Calculated properties

Q: What does rigid-ion Morse (force field) give for ordered Mg0.75Zn0.25O [Pm-3m]?
A: The frequency of the highest optical mode at Γ in the computed cell is 654.3 cm-1 and the ΔH_mix relative to MgO (Fm-3m) and ZnO (Fm-3m) is 2.530 meV atom⁻¹.